DFT results

compound, symmetry, functional, result
BiSbTe3, "R3m, No. 160", HSE, theoretical min. direct gap 0.55 eV; theoretical electronic band gap Eg with SOC included 0.09 eV
CuInI4, "I-4, No. 82", HSE, theoretical min. direct gap 2.42 eV; theoretical electronic band gap Eg with SOC included 2.16 eV
ZnTiTa2O8, "P2, No. 3", HSE, theoretical min. direct gap 4.55 eV; theoretical electronic band gap Eg with SOC included 4.46 eV
Na2NiH4, I4/mmm, r²SCAN, theoretical min. direct gap 0.88 eV
Li8NbO6, "P-1, No. 2", HSE, theoretical min. direct gap 2.02 eV
La2CdO4, "C2/m, No. 12", HSE, theoretical min. direct gap 3.77 eV; theoretical electronic band gap Eg with SOC included 3.77 eV; ρ 6.16 g cm⁻³; E_hull (compound itself excluded from the hull) 28 meV/atom
Bi2Si3O9, "P63/m, No. 176", HSE, theoretical min. direct gap 5.27 eV; ρ 5.45 g cm⁻³; E_hull (compound itself excluded from the hull) 6 meV/atom
calcite-type gallium borate, "R-3c, No. 167", HSE, theoretical min. direct gap 6.31 eV
Zn12TiSi5O24, "P1, No. 1", r²SCANh, theoretical min. direct gap 4.50 eV; ρ 4.27 g cm⁻³; E_hull (compound itself excluded from the hull) 10 meV/atom
Li5YS4, P2/m, HSE, theoretical min. direct gap 3.48 eV; theoretical electronic band gap Eg with SOC included 3.45 eV
TlAgTe, Pnma, HSE, theoretical min. direct gap 1.22 eV
CsPbPS4, "Pnma, No. 62", HSE, theoretical min. direct gap 3.41 eV; theoretical electronic band gap Eg with SOC included 3.04 eV